DFT results

PET-MAD corrected by r2SCAN, by classical dynamics gives Ba2O6PbZr (Fm-3m) (element: O, temperature: 1200, vacancies: 2) (remark: an upper limit) a log10 of O's tracer diffusion coefficient (or its upper limit) at 1200 K with 2% of its sites empty, in dynamics under a potential corrected by DFT of -6.82 cm²/s and a log ionic conductivity of O (or its upper limit) at 1200 K with 2% of its sites empty of -1.88 log₁₀ of S/cm.
HSE06+D3 predicts that AlI4In (C2/m) has a volume of 35.4 Å³/atom.
the free ion's multiplets predicts that BaEuO2 (P4/nmm) has a free f ion's effective moment at 300 K of 7.9 μB.
DFT-r2SCAN gives Cs6Gd4O9 (P-3m1) a largest atomic moment of 6.87 μB, a magnetisation of 0.00 T and a lead of parallel spins over the best other order of -4 meV per magnetic atom.
DFT-r2SCAN predicts that LaMgPbSb (P4/nmm) has a volume of 28.8 Å³/atom.
DFT-r2SCAN predicts that interstitial H in ErAl2 (Fd-3m) (remark: 4f moments left out) has a binding energy of one added H atom of -0.11 eV, a volume that one added H atom takes up of 2.3 Å³ and a change of the cell's net moment with one H atom added of 0.00 μB.
DFT-r2SCAN gives CeO4Ra2 (Pbam) a computed band gap of 2.49 eV.
DFT-r2SCAN predicts that Cu3InScZn (R3m) has a volume of 14.9 Å³/atom.
HSE06 (33% exact exchange in cubic BN) defect energies in mass action gives BAs, doped with 10^18.8 cm⁻³ Be, grown at 900 °C with anion share 0.5 and 10^−3 bar of hydrogen, annealed at 575 °C a log10 of the holes per cm³ of 18.80 and a supersaturation of -0.106 eV.
vdW-DF-cx predicts that CsF6I (R-3) has a computed least direct gap of 4.14 eV.
DFT-r2SCAN predicts that AlHf2(211) (I4/mcm) has a work function of 4.18 eV.
optB86b-vdW gives F3InSn (R-3) a density of 4.88 g/cm³ and an energy above competing phases of 32 meV/atom.
r2SCAN+rVV10 predicts that Hf3KPd5 (P4/nmm) has a net moment of 0.00 μB/atom.
r2SCAN+rVV10 gives BaBiPdSr (F-43m) an energy of formation of -0.72 eV/atom.
VASP (PBEsol) gives germanium containing 10^18.8 gallium atoms per cm³ as grown in a 10^−2.5 bar hydrogen ambient at 900 °C (remark: in holes, at the solubility limit) a log10 of the doping limit per cm³ of 20.96.
DFT-r2SCAN gives Hg4OF6 (P42/nmc) an energy of formation of -1.40 eV/atom.